First-principles data

* monoclinic P21/c Hf0.25Zr0.75O2 with 12.5% cation-site La doping and 3.12% of O sites vacant for charge compensation, fully relaxed, single Zr21Hf7La4O62 SQS: r2SCAN+rVV10 mean net Bader charge of La 2.15 e, mean net Bader charge of Zr 2.67 e, mean net Bader charge of Hf 2.72 e, mean net Bader charge of O -1.35 e